Calculated properties

Q: What does PBEsol+DMFT give for hexagonal VSi2?
A: The largest local d moment surviving at long times in the paramagnet is 0.229 μ_B, the largest instantaneous d-electron local moment is 1.832 μ_B and the effective mass enhancement is 1.221.

Q: What does PBEsol+DMFT give for Cr2MoVN4 in P3m1?
A: The largest local d moment surviving at long times in the paramagnet is 0.603 μ_B, the largest instantaneous d-electron local moment is 1.992 μ_B and the effective mass enhancement is 1.465.

Task: estimate the PBEsol+DMFT result for ordered W0.5Mo0.5Al in Cmmm.
Answer: largest local d moment surviving at long times in the paramagnet 0.120 μ_B, largest instantaneous d-electron local moment 1.720 μ_B and effective mass enhancement 1.063

Q: What does PBEsol+DMFT give for ilmenite-type MnSnO3 in R-3 (remark: not the ground state)?
A: The largest local d moment surviving at long times in the paramagnet is 4.861 μ_B and the largest instantaneous d-electron local moment is 4.875 μ_B.